Computed values

## tetragonal Sn₅SSe₄ (space group I4/m)
PET-OMat-S (machine-learned potential) results
lowest optical phonon frequency at Γ (imaginary shown as negative): -73.94 cm⁻¹

## C8H7BrO2 (space group P-1)
r²SCAN+D3(BJ) results
lowest optical phonon frequency at Γ (imaginary shown as negative): 41.20 cm⁻¹

## tetragonal PtAg₂Sr₂O₂Se₂ (space group I4/mmm)
MACE-MPA-0 (machine-learned potential) results
remark: doubtful: it relaxed to a cell whose proportions differ from the given one's by over 8%
lowest optical phonon frequency at Γ (imaginary shown as negative): -191.0 cm⁻¹

## Co3Ag2Cu2 (space group I4mm)
EAM (force field) results
lowest optical phonon frequency at Γ (imaginary shown as negative): 60.85 cm⁻¹

## FeNi7 (space group P-6m2)
EAM (force field) results
lowest optical phonon frequency at Γ (imaginary shown as negative): 126.0 cm⁻¹

## tetragonal IrTa (space group P4/nmm)
DFT-PBEsol results
lowest optical phonon frequency at Γ (imaginary shown as negative): 83.69 cm⁻¹

## trigonal HgCdSTe (space group P3m1), +1.5% biaxial strain in the (11-20) plane
Stillinger-Weber (force field) results
lowest optical phonon frequency at Γ (imaginary shown as negative): 59.32 cm⁻¹

## HfGeN2O (space group I4mm)
DFT-PBEsol results
lowest optical phonon frequency at Γ (imaginary shown as negative): 144.8 cm⁻¹

## cubic PtIr₃Rh₄Mn₄Si₄ (space group P4̄3m)
MACE-MPA-0 (machine-learned potential) results
lowest optical phonon frequency at Γ (imaginary shown as negative): 71.37 cm⁻¹

## Ta4AuC2Bi (space group P-6m2)
PET-MAD-S 1.6 (machine-learned potential) results
lowest optical phonon frequency at Γ (imaginary shown as negative): 33.06 cm⁻¹

## orthorhombic Al₃Ru₃NbTi (space group Pmm2)
PET-MAD-S 1.6 (machine-learned potential) results
lowest optical phonon frequency at Γ (imaginary shown as negative): -35.03 cm⁻¹

## triclinic C₁₈H₁₀F₃NO₆S₄ (space group P1̄), at 1 GPa
r²SCAN+D3(BJ) results
remark: doubtful: the cell isn't fully relaxed
lowest optical phonon frequency at Γ (imaginary shown as negative): 17.81 cm⁻¹